Calculated properties

diamond cubic Si (Fd3̄m), point defect Mn_Si, charge -1, spin 2, about Cs symmetry, nucleus: Si with 3 Si at 2.32 to 2.36 Å and 1 Mn at 2.43 Å, 2.43 Å from the atom with the most spin, mean of 2 alike by HSE06 (remark: may be spin-contaminated; the isotropic part lacks core polarization) => ²⁹Si principal hyperfine coupling constant (smallest in magnitude) 23.8 MHz, intermediate-magnitude principal value of the ²⁹Si hyperfine tensor 24.1 MHz, ²⁹Si HF tensor principal value A_ii (largest in magnitude) 29.3 MHz
4H-SiC (P6₃mc), point defect Mg_Si, 4H polytype, charge -1, spin 1/2, on the quasi-cubic site of Si, about Cs symmetry, nucleus: Si with 4 C at 1.86 to 1.89 Å, 1.86 Å from the atom with the most spin by HSE06 (remark: the isotropic part lacks core polarization) => ²⁹Si principal hyperfine coupling constant (smallest in magnitude) 26.1 MHz, intermediate-magnitude principal value of the ²⁹Si hyperfine tensor 26.3 MHz, ²⁹Si HF tensor principal value A_ii (largest in magnitude) 27.4 MHz